Computed values

compound; symmetry; functional; result
Tc-Al compound TcAl₆; Cmcm; r²SCAN; "Tc 4d contribution to N(EF) in states per eV per Tc atom 0.38; Al 3p contribution to N(EF) in states per eV per Al atom 0.13"
C3 N3 O1 Sc8; R3̄m; r²SCAN; "Sc 3d contribution to N(EF) in states per eV per Sc atom 0.43; C 2p contribution to N(EF) in states per eV per C atom 0.62; O 2p contribution to N(EF) in states per eV per O atom 0.068; N 2p contribution to N(EF) in states per eV per N atom 0.17"
calcium rhodium arsenide Ca₂Rh₃As₄; Fmmm; r²SCAN; "Ca 3d contribution to N(EF) in states per eV per Ca atom 0.17; Rh 4d contribution to N(EF) in states per eV per Rh atom 0.76; As 4s contribution to N(EF) in states per eV per As atom 0.020; As 4p contribution to N(EF) in states per eV per As atom 0.40"
CsAuCmTe3; Cmcm; r2SCAN+rVV10; "Au 5d contribution to N(EF) in states per eV per Au atom 0.35; curium 6d projected DOS at the Fermi energy per eV per curium atom 0.12; curium 5f projected DOS at the Fermi energy per eV per curium atom 0.12; Te 5s contribution to N(EF) in states per eV per Te atom 0.005; Te 5p contribution to N(EF) in states per eV per Te atom 0.71"
Ni-Rh-Cu compound Ni₄RhCu₃; P2/c; r²SCAN; "Ni 3d contribution to N(EF) in states per eV per Ni atom 1.09; Rh 4d contribution to N(EF) in states per eV per Rh atom 0.96; Cu 3d contribution to N(EF) in states per eV per Cu atom 0.21"
Mg-Ga-Al compound Mg₂Ga₅Al; Pbam; r²SCAN; "Ga 4s contribution to N(EF) in states per eV per Ga atom 0.11; Ga 4p contribution to N(EF) in states per eV per Ga atom 0.28; Al 3p contribution to N(EF) in states per eV per Al atom 0.24"
Sc-Pd-Zn compound Sc₂PdZn₆; C2/m; r²SCAN; "Sc 3d contribution to N(EF) in states per eV per Sc atom 1.04; Pd 4d contribution to N(EF) in states per eV per Pd atom 0.17; Zn 3d contribution to N(EF) in states per eV per Zn atom 0.009"
dysprosium rhodium silicide Dy₂Rh₃Si₅; C2/c; r²SCAN; "Dy 5d contribution to N(EF) in states per eV per Dy atom 0.44; Rh 4d contribution to N(EF) in states per eV per Rh atom 0.48; Si 3p contribution to N(EF) in states per eV per Si atom 0.21"
Ti-Ni-Ga compound TiNiGa; P6₃/mmc; r²SCAN; "Ti 3d contribution to N(EF) in states per eV per Ti atom 0.70; Ni 3d contribution to N(EF) in states per eV per Ni atom 0.41; Ga 4s contribution to N(EF) in states per eV per Ga atom 0.018; Ga 4p contribution to N(EF) in states per eV per Ga atom 0.23"
lanthanum copper selenide La₂CuSe₄; P2₁/m; r2SCAN+rVV10; "La 5d contribution to N(EF) in states per eV per La atom 0.015; La 4f contribution to N(EF) in states per eV per La atom 0.017; Cu 3d contribution to N(EF) in states per eV per Cu atom 0.060; Se 4p contribution to N(EF) in states per eV per Se atom 0.093"
Ca2Cu3Ga; P63/mmc; r²SCAN; "Ca 3d contribution to N(EF) in states per eV per Ca atom 0.47; Cu 3d contribution to N(EF) in states per eV per Cu atom 0.11; Ga 4s contribution to N(EF) in states per eV per Ga atom 0.037; Ga 4p contribution to N(EF) in states per eV per Ga atom 0.72"
Sr-Pd-Pt-Sn compound Sr₂PdPtSn₄; Amm2; r²SCAN; "Sr 4d contribution to N(EF) in states per eV per Sr atom 0.27; Pd 4d contribution to N(EF) in states per eV per Pd atom 0.16; Pt 5d contribution to N(EF) in states per eV per Pt atom 0.17; Sn 5s contribution to N(EF) in states per eV per Sn atom 0.057; Sn 5p contribution to N(EF) in states per eV per Sn atom 0.31"
Rh-Ir-Al compound RhIr₂Al₈; Immm; r²SCAN; "Rh 4d contribution to N(EF) in states per eV per Rh atom 0.23; Ir 5d contribution to N(EF) in states per eV per Ir atom 0.21; Al 3p contribution to N(EF) in states per eV per Al atom 0.16"
Rh-Pt-Sn compound Rh₃PtSn₂; Pmc2₁; r²SCAN; "Rh 4d contribution to N(EF) in states per eV per Rh atom 0.87; Pt 5d contribution to N(EF) in states per eV per Pt atom 0.40; Sn 5s contribution to N(EF) in states per eV per Sn atom 0.043; Sn 5p contribution to N(EF) in states per eV per Sn atom 0.15"
Ti-V-Ga compound TiV₂Ga₂; P4/mbm; r²SCAN; "Ti 3d contribution to N(EF) in states per eV per Ti atom 0.76; V 3d contribution to N(EF) in states per eV per V atom 0.69; Ga 4s contribution to N(EF) in states per eV per Ga atom 0.009; Ga 4p contribution to N(EF) in states per eV per Ga atom 0.095"
V6FeSi; Pm-3; r²SCAN; "V 3d contribution to N(EF) in states per eV per V atom 0.92; Fe 3d contribution to N(EF) in states per eV per Fe atom 0.45; Si 3p contribution to N(EF) in states per eV per Si atom 0.13"